r²SCAN gives CuInGeS$_{4}$ in I-4, tetragonal an average LO phonon energy of 32 meV.

r²SCAN predicts that CsAlH4 in Pnma has an average LO phonon energy of 37 meV.